Q: What does r2SCAN meta-GGA give for an O atom (bonded to 1 In and 3 Zn; 3.62 Å from the defect) at an O vacancy holding one H (charge +1; as H on metal; the missing O was bonded to 2 In and 1 Ga; nearest metals Ga at 1.8 Å, In at 2.3 Å, In at 2.4 Å, Ga at 3.3 Å and Zn at 3.4 Å) in amorphous InGaZnO4 of low density (4.75 g/cm³) (remark: such values missed their lab check; a learned potential made the glass)?
A: The ¹⁷O quadrupolar coupling constant C_Q is 3.12 MHz and the asymmetry parameter η of the electric field gradient tensor is 0.51.